DFT results

1. GeIrTi in Ima2, No. 46: DFT (PBEsol) bulk modulus 210 GPa
2. BeNb2Si in P21/m, No. 11: DFT (r2SCAN) ρ 6.47 g/cm3, ΔE vs. competing phases 131 meV per atom, cohesive energy 5.84 eV atom⁻¹, total DOS at the Fermi energy 0.28 per eV per atom
3. Sm2Ga3Ge in Pmm2: r2SCAN+rVV10 elongation of the Wulff shape 1, flatness of the minimum-surface-energy crystal shape 1.036, average surface energy of the equilibrium crystal shape 1.23 J/m^2, formation energy of a 5-nanometer particle -0.628 eV atom⁻¹, Wulff shape sphericity Ψ 0.92
4. Zr2Si in I4/mcm, (110) surface: DFT (r2SCAN) surface energy per unit area 2.3 J/m^2
5. HgMgS4Zn2 in I-42m, No. 121: DD-r2SCANH with spin-orbit coupling computed energy band gap 3.2 eV
6. Fe2Co3 in I4/mmm, interstitial Zn: DFT (r2SCAN) (remark: with one Co atom pushed out of its site, with the framework broken) E_b of one added Zn atom -5.21 eV
7. orpiment (As2S3) in P21/c: r2SCAN+D4 vacuum level difference across the freestanding monolayer 0.00 eV
8. CaGa3LaOS6 (201) in Cmm2, No. 35: DFT (r2SCAN) surface energy per unit area 0.7 J/m^2
9. BaCu2Se4Sn in Ama2, No. 40: hybrid DFT (HSE06) hole Fermi surface complexity factor (HSE06) 0.9, hole mass m_h along the lowest-mass direction with the HSE06 hybrid functional 0.73 m_e, maximum effective mass of holes over all directions with the HSE06 hybrid functional 1.67 m_e, HSE06 minimum direct VB1–VB2 splitting near the VBM 0.07 eV, assured hole Fermi surface complexity factor (HSE06) 0.9, assured hole density-of-states effective mass (HSE06) 1.01 m_e
10. Sc4Sb3S in Cmmm: r2SCAN+rVV10 elongation of the Wulff shape 1.1, flatness of the minimum-surface-energy crystal shape 1, proportion of the equilibrium particle surface occupied by the dominant facet type 69 %, average surface energy of the equilibrium crystal shape 0.67 J/m^2, formation energy of a 5-nanometer particle -1.187 eV atom⁻¹, Wulff shape sphericity Ψ 0.81
11. Br6K4Mg (05-54) in R-3c, No. 167: r2SCAN+rVV10 surface energy per unit area 0.3 J/m^2
12. Hf2Sb3Sc3 in Pnma, No. 62: r2SCAN+rVV10 volume per atom 22 Å^3/atom
13. CaGa2Te4 in Cccm, No. 66: hybrid DFT (HSE06) computed energy band gap 1.0 eV
14. Sb2Se2Te in R-3m, No. 166: optB86b-vdW net spin moment 0.0 μ_B/atom
15. CuO3Ta in C2/m, No. 12: an optimally tuned hybrid (PBE-based) tuned SR EXX fraction 30.2 %, Wannier spread Ω of the orbital used for tuning 0.87 Å²
16. α-quartz O2Si: r2SCAN+U ρ 2.63 g/cm3, ΔE vs. competing phases -390 meV per atom [experimental value: density 2.65 g/cm³ (β-quartz (low-temperature form, trigonal), 293 K)]
17. Cr2O13V4 (110) in P21/c, No. 14: r2SCAN+U H adsorption energy at an anion site -0.94 eV
18. CuSi2Ti2 in C2/m, No. 12: DFT (r2SCAN) lowest E_f (antisite pair) 0.94 eV
19. Br3NaSr in Cmcm, No. 63: DFT (r2SCAN) (remark: no self-trapped carrier was found) self-trapping energy of the electron polaron 0.00 eV, electron self-trapping energy at a metal or metalloid site 0.00 eV
20. Ba2O6SrW in C2/m, No. 12: hybrid DFT (HSE06) computed minimum direct energy gap 4.45 eV, bandgap calculated with spin–orbit coupling (SOC) 4.30 eV
21. HfMgSc2 in Pmm2, No. 25: DFT (PBEsol) bulk modulus 63 GPa
22. GeTaTe6 in C2/m, No. 12: r2SCAN+rVV10 volume per atom 29 Å^3/atom
23. Al4Gd5Mg in P4/mmm, No. 123: DFT (r2SCAN) bulk modulus 56 GPa
24. NaCd11(CN2)12 in C2/m: B3LYP volume per atom 14 Å^3/atom